Task: estimate the r²SCAN+rVV10 result for Tl2RbFrCl8 (space group #82).
Answer: average electron effective mass 0.86 m_0

Task: estimate the r²SCAN+rVV10 result for UNdH2Br4 (space group #187).
Answer: average electron effective mass 12.00 m_0

Task: estimate the r²SCAN+rVV10 result for alpha-S (space group Fddd).
Answer: average electron effective mass 1.50 m_0

Q: What does r²SCAN+rVV10 give for C17H16BrNO (space group #4)?
A: The average electron effective mass is 4.00 m_0.

Q: What does r²SCAN+rVV10 give for MoSAt (space group #216)?
A: The average electron effective mass is 0.54 m_0.

Task: estimate the r²SCAN+rVV10 result for VCs2SeS2 (space group #12).
Answer: average electron effective mass 3.80 m_0

Q: What does r²SCAN+rVV10 give for Rb2CaCdAs2 (space group P-4m2)?
A: The average electron effective mass is 0.15 m_0.

Q: What does r²SCAN+rVV10 give for C2H6OS (space group #14)?
A: The average electron effective mass is 0.95 m_0.